At the r²SCAN+U level, monoclinic WO2 [P21/c] shows an E<sub>form</sub> of -1.98 eV per atom. Measurements on it find a formation enthalpy of -570 kJ/mol (298 K). According to r²SCANh, Zn<sub>16</sub>Sn<sub>15</sub>TeO<sub>48</sub> [R3] has an E<sub>form</sub> of -1.71 eV per atom. According to r²SCAN+rVV10, Ba<sub>13</sub>In<sub>14</sub>OSe<sub>12</sub> [Cm] has an E<sub>form</sub> of -1.54 eV per atom. At the r²SCAN+rVV10 level, LiScU<sub>2</sub>O<sub>4</sub>Cl<sub>8</sub> [C2/m] shows an E<sub>form</sub> of -2.54 eV per atom. At the r²SCAN+U level, Mg<sub>4</sub>NiO<sub>5</sub> [Ama2] shows an E<sub>form</sub> of -2.62 eV per atom. At the r²SCAN level, Ho6Ni13Ga3 [Cmcm] shows an E<sub>form</sub> of -0.52 eV per atom. According to r²SCAN, VRuSi [Pnma] has an E<sub>form</sub> of -0.56 eV per atom. According to r²SCAN, TiSi<sub>39</sub>C<sub>40</sub> [Cm] has an E<sub>form</sub> of -0.29 eV per atom. According to r²SCAN+rVV10, LiGeO<sub>2</sub>F [C2/m] has an E<sub>form</sub> of -2.35 eV per atom. According to r²SCAN, Al2SF4 [P42/n] has an E<sub>form</sub> of -3.15 eV per atom. At the r²SCAN level, CeGaO3 [Pnma] shows an E<sub>form</sub> of -2.92 eV per atom. At the r²SCAN level, W<sub>5</sub>GeB<sub>2</sub> [I4/mcm] shows an E<sub>form</sub> of -0.13 eV per atom. At the r²SCAN level, RhTiVO<sub>6</sub> [P-42<sub>1</sub>m] shows an E<sub>form</sub> of -2.31 eV per atom. At the r²SCAN+rVV10 level, Cd<sub>14</sub>GeTe<sub>16</sub> [P1] shows an E<sub>form</sub> of -0.45 eV per atom. According to DFT-LDA, ScCu4In [F-43m] has an E<sub>form</sub> of -0.31 eV per atom. At the r²SCAN level, CsUV3O11 [P-1] shows an E<sub>form</sub> of -2.73 eV per atom. According to r²SCAN, TlRh<sub>2</sub>O<sub>4</sub> [Pnma] has an E<sub>form</sub> of -0.82 eV per atom. According to r²SCAN, WRePt<sub>2</sub> [Pmm2] has an E<sub>form</sub> of -0.18 eV per atom. At the r²SCAN level, ThRh2As [Pnma] shows an E<sub>form</sub> of -1.00 eV per atom. According to r²SCAN, OsTeSe [P2<sub>1</sub>3] has an E<sub>form</sub> of -0.19 eV per atom. At the r²SCANh level, Zn<sub>26</sub>CrO<sub>27</sub> [Fm-3m] shows an E<sub>form</sub> of -1.57 eV per atom. At the r²SCAN level, La<sub>2</sub>PtSi<sub>2</sub> [C2/m] shows an E<sub>form</sub> of -1.06 eV per atom. At the r²SCAN level, PtGe3O8 [Pnn2] shows an E<sub>form</sub> of -1.47 eV per atom. According to r²SCAN+rVV10, K<sub>3</sub>Cu(CN)<sub>4</sub> [R3c] has an E<sub>form</sub> of -0.34 eV per atom. At the HSE level, Cs<sub>4</sub>TlPb<sub>2</sub>SbF<sub>12</sub> [R-3] shows an E<sub>form</sub> of -2.50 eV per atom. At the r²SCAN+rVV10 level, Al3AsP2 [Cmc21] shows an E<sub>form</sub> of -0.68 eV per atom. At the r²SCAN level, Gd<sub>16</sub>VSi<sub>7</sub>O<sub>40</sub> [P1] shows an E<sub>form</sub> of -3.54 eV per atom. At the r²SCAN+D4 level, Hf<sub>2</sub>GeTe<sub>2</sub> [R-3m] shows an E<sub>form</sub> of -0.87 eV per atom. According to HSE, Ba<sub>16</sub>TiOsW<sub>6</sub>O<sub>40</sub> [Cm] has an E<sub>form</sub> of -2.64 eV per atom. According to r²SCAN, Zn9In(CN2)10 [P1] has an E<sub>form</sub> of -0.11 eV per atom. At the HSEsol level, LiBaAl3N4 [P42/m] shows an E<sub>form</sub> of -1.26 eV per atom. According to r²SCAN+rVV10, K<sub>5</sub>Pd<sub>7</sub>Sc<sub>5</sub>Te<sub>19</sub> [P3m1] has an E<sub>form</sub> of -0.96 eV per atom.